First-principles data

r2SCAN run on Y2Sc3 (#139) finished: wavelength at the reflectance minimum = 400 nm, reflectivity at the bottom of the spectral dip = 40 %
r2SCAN+rVV10 run on Ta2CSeS (P3m1) finished: wavelength at the reflectance minimum = 520 nm, reflectivity at the bottom of the spectral dip = 31 %
r2SCAN run on ErOs2 (#194) finished: wavelength at the reflectance minimum = 480 nm, reflectivity at the bottom of the spectral dip = 56 %
r2SCAN run on CaZn5 (Pnma) finished: wavelength at the reflectance minimum = 720 nm, reflectivity at the bottom of the spectral dip = 59 %